DFT results

## ordered BiSbTe1.5Se1.5 (space group R3m)
r2SCAN+rVV10 results
ΔHf: -0.3 eV atom⁻¹